Calculated properties

Compound, Space group, Method, Elastic constant C44 [GPa], VRH Poisson's ratio, Longitudinal sound velocity v_l (polycrystalline) [km/s], Polycrystalline shear wave velocity [km/s], Θ_D (elastic) [K]
Ca3NF3, Pm-3m, DFT-LDA, 48.39, 0.228, 7.474, 4.436, 597.2
Li-Sr-Bi compound Li4SrBi2, R-3m, PET-OMAD-S (machine-learned potential), 16.01, 0.177, 3.212, 2.012, 229.2
Sc-Ga compound Sc3Ga, Pm-3m, HSE06 hybrid DFT, 41.26, 0.284, 5.304, 2.915, 348.3
ScInN2 (scandium indium nitride), R3m, PET-MAD-S 1.6+D3(BJ) (machine-learned potential), 37.58, 0.347, 6.216, 3.009, 408.9